Computed values

Calculations on electron carriers in Cu₂GeO₃ (Imm2) with HSE06+SOC yield a thermopower at 600 K for a doping level of 1e+18 cm⁻³ of -473 uV/K, a thermopower at 600 K for a doping level of 1e+19 cm⁻³ of -278 uV/K and a thermopower at 600 K for a doping level of 1e+20 cm⁻³ of -111 uV/K.
With r²SCAN+SOC, we obtain for electron carriers in SrLiSbS₃ (P2₁/c) a thermopower at 600 K for a doping level of 1e+18 cm⁻³ of -511 uV/K, a thermopower at 600 K for a doping level of 1e+19 cm⁻³ of -316 uV/K, a thermopower at 600 K for a doping level of 1e+20 cm⁻³ of -142 uV/K and a thermopower at 600 K for a doping level of 1e+21 cm⁻³ of -45 uV/K.
Calculations on holes in AlSbO4 (Cmmm) with HSE06+SOC yield a thermopower at 600 K for a doping level of 1e+18 cm⁻³ of 623 uV/K, a thermopower at 600 K for a doping level of 1e+19 cm⁻³ of 425 uV/K, a thermopower at 600 K for a doping level of 1e+20 cm⁻³ of 234 uV/K and a thermopower at 600 K for a doping level of 1e+21 cm⁻³ of 85 uV/K.
With r²SCAN+SOC, we obtain for holes in Sr2CaAs2 (Ibam) a thermopower at 600 K for a doping level of 1e+18 cm⁻³ of 601 uV/K, a thermopower at 600 K for a doping level of 1e+19 cm⁻³ of 404 uV/K, a thermopower at 600 K for a doping level of 1e+20 cm⁻³ of 223 uV/K and a thermopower at 600 K for a doping level of 1e+21 cm⁻³ of 98 uV/K.
With r²SCAN+SOC, we obtain for holes in Mo₃Sc₂Si₄ (Pnma) (remark: The undoped crystal's own electrons and holes change the coefficient by 10 μV/K or more up to 10²¹ per cm³ at 300 K, up to 10²¹ at 600 K and up to 10²¹ at 900 K, and the second set's often at heavier doping and lower temperature too. Those values, of which some even have their sign reversed, hang on the overlap, and on giving electrons and holes the same relaxation time. HSE06 gives these bands no gap) a thermopower at 600 K for a doping level of 1e+18 cm⁻³ of -4 uV/K, a thermopower at 600 K for a doping level of 1e+19 cm⁻³ of -4 uV/K, a thermopower at 600 K for a doping level of 1e+20 cm⁻³ of 2 uV/K and a thermopower at 600 K for a doping level of 1e+21 cm⁻³ of 44 uV/K.
With HSE06+SOC, we obtain for electron carriers in In₂Zn₅S₈ (I4̄m2) a thermopower at 600 K for a doping level of 1e+18 cm⁻³ of -382 uV/K, a thermopower at 600 K for a doping level of 1e+19 cm⁻³ of -195 uV/K and a thermopower at 600 K for a doping level of 1e+20 cm⁻³ of -63 uV/K.
Calculations on holes in AlLiB₁₄ (Imma) with HSE06+SOC yield a thermopower at 600 K for a doping level of 1e+18 cm⁻³ of 647 uV/K, a thermopower at 600 K for a doping level of 1e+19 cm⁻³ of 451 uV/K, a thermopower at 600 K for a doping level of 1e+20 cm⁻³ of 268 uV/K and a thermopower at 600 K for a doping level of 1e+21 cm⁻³ of 116 uV/K.
With r²SCAN+SOC, we obtain for electrons in SrSn2F6 (C2/c) a thermopower at 600 K for a doping level of 1e+18 cm⁻³ of -701 uV/K, a thermopower at 600 K for a doping level of 1e+19 cm⁻³ of -503 uV/K, a thermopower at 600 K for a doping level of 1e+20 cm⁻³ of -306 uV/K and a thermopower at 600 K for a doping level of 1e+21 cm⁻³ of -121 uV/K.
Calculations on electrons in Sr3GeN3 (R-3) with HSE06+SOC yield a thermopower at 600 K for a doping level of 1e+18 cm⁻³ of -562 uV/K, a thermopower at 600 K for a doping level of 1e+19 cm⁻³ of -368 uV/K, a thermopower at 600 K for a doping level of 1e+20 cm⁻³ of -180 uV/K and a thermopower at 600 K for a doping level of 1e+21 cm⁻³ of -49 uV/K.
Calculations on holes in ScLaBa₃S₆ (R3̄c) with r²SCAN+SOC yield a thermopower at 600 K for a doping level of 1e+18 cm⁻³ of 751 uV/K, a thermopower at 600 K for a doping level of 1e+19 cm⁻³ of 553 uV/K, a thermopower at 600 K for a doping level of 1e+20 cm⁻³ of 356 uV/K and a thermopower at 600 K for a doping level of 1e+21 cm⁻³ of 169 uV/K.
With r²SCAN+SOC, we obtain for holes in Bi₂Ag₄O₅ (Pnna) a thermopower at 600 K for a doping level of 1e+18 cm⁻³ of 766 uV/K, a thermopower at 600 K for a doping level of 1e+19 cm⁻³ of 568 uV/K, a thermopower at 600 K for a doping level of 1e+20 cm⁻³ of 370 uV/K and a thermopower at 600 K for a doping level of 1e+21 cm⁻³ of 175 uV/K.
Calculations on electron carriers in SnZnMgSe₄ (I4̄) with r²SCAN+SOC yield a thermopower at 600 K for a doping level of 1e+18 cm⁻³ of -395 uV/K, a thermopower at 600 K for a doping level of 1e+19 cm⁻³ of -208 uV/K and a thermopower at 600 K for a doping level of 1e+20 cm⁻³ of -90 uV/K.
With r²SCAN+SOC, we obtain for electron carriers in CdMg₃Te₄ (P4̄3m) a thermopower at 600 K for a doping level of 1e+18 cm⁻³ of -386 uV/K, a thermopower at 600 K for a doping level of 1e+19 cm⁻³ of -203 uV/K and a thermopower at 600 K for a doping level of 1e+20 cm⁻³ of -89 uV/K.
Calculations on electron carriers in SnMg₂GeN₄ (Pmn2₁) with HSE06+SOC yield a thermopower at 600 K for a doping level of 1e+18 cm⁻³ of -388 uV/K, a thermopower at 600 K for a doping level of 1e+19 cm⁻³ of -200 uV/K and a thermopower at 600 K for a doping level of 1e+20 cm⁻³ of -64 uV/K.
Calculations on electron carriers in MoWS₄ (P6̄m2) with HSE06+SOC yield a thermopower at 600 K for a doping level of 1e+18 cm⁻³ of -636 uV/K, a thermopower at 600 K for a doping level of 1e+19 cm⁻³ of -439 uV/K, a thermopower at 600 K for a doping level of 1e+20 cm⁻³ of -249 uV/K and a thermopower at 600 K for a doping level of 1e+21 cm⁻³ of -111 uV/K.
With r²SCAN+SOC, we obtain for electrons in BaCdS2 (Pnma) a thermopower at 600 K for a doping level of 1e+18 cm⁻³ of -451 uV/K, a thermopower at 600 K for a doping level of 1e+19 cm⁻³ of -258 uV/K and a thermopower at 600 K for a doping level of 1e+20 cm⁻³ of -104 uV/K.